PdZrSi (Pnma) by HSE06 hybrid DFT (remark: doubtful: it includes the strain energy of another functional's geometry) => formation energy -1.2 eV per atom
PtMo2ReTe8 (P2/m) by r2SCAN+rVV10 => cell volume per atom 26 Å³ per atom